First-principles data

GGA-PBE predicts that CoCsF4 (#123) has a net magnetization of 0.00 μB/atom. r2SCAN+U gives manganese trifluoride (#71) (remark: the magnetic order is undecided) a net magnetization of 1.00 μB/atom. r²SCAN predicts that silver vanadium trioxide (#148) has a net magnetization of 0.00 μB/atom. r²SCAN predicts that Lu5NaS8 (#12) has a net magnetization of 0.00 μB/atom. HSE gives F6KMoV (#216) a net magnetization of 0.00 μB/atom. r²SCAN predicts that antimony sulfide iodide (#62) has a net magnetization of 0.00 μB/atom. r2SCAN+rVV10 gives Cs3NaO18Pb8 (#10) a net magnetization of 0.00 μB/atom. r2SCAN+rVV10 predicts that silver(II) chloride (#14) has a net magnetization of 0.00 μB/atom. r²SCAN predicts that CsNb2O6Rb (#2) has a net magnetization of 0.00 μB/atom. r²SCAN predicts that RuP4H4 (C2/c) has a net magnetization of 0.00 μB/atom. r²SCAN gives AgAl3Te5 (#20) a net magnetization of 0.00 μB/atom. r2SCAN+U predicts that K2O10PV3 (#33) (remark: the magnetic order is undecided) has a net magnetization of 0.12 μB/atom.